DFT results

* TaBiCaBaO6 (space group Cm): HSE06 enthalpy of formation -2.55 eV atom⁻¹